Calculated properties

[ωB97M-V//ωB97X-D3(BJ)] gas-phase dissociative ionization e⁻ + Ti(CH2tBu)Cl3 → TiCl3 + CH2tBu⁺ (rearranged) + 2 e⁻ (remark: not checked against measurements): thermodynamic threshold energy at 0 K = 8.40 eV
[r²SCAN ΔSCF] wurtzite GaN, (Fᵢ + Ca_Ga) complex, charge -2, atom: N with 3 Ga at 1.86 to 1.92 Å and 1 Ca at 2.29 Å, 2.3 Å from the defect (remark: such values missed their lab check): N 1s binding energy shift with respect to the pristine bulk = -1.96 eV, initial-state component of the nitrogen 1s XPS chemical shift, referenced to the defect-free host = -2.11 eV, final-state contribution to the N 1s core-level shift relative to the perfect crystal = 0.15 eV